First-principles data

The initial uptake of MoO2Cl2 after the inhibitor bis(dimethylamino)dimethylsilane (100 Pa; a full layer wherever it stays) on bare Mo(110) versus β-Si₃N₄(0001) with 6.0 OH and 6.0 NH per nm² (precursor partial pressure 10 Pa) was studied in transition-state theory on rev-vdW-DF2//r2SCAN+rVV10 (no better than guessing on published processes) (remark: this method missed its lab check on sticking probabilities; first steps on ideal surfaces, not a film's selectivity; the slab has a lower form; this approach missed its lab check on selectivity; uptake on Mo(110) is rough; uptake on hydroxylated Si3N4 may be too high), where its orders of magnitude in uptake-rate ratio, Mo(110) over hydroxylated Si₃N₄, at 550 °C equals 12.8.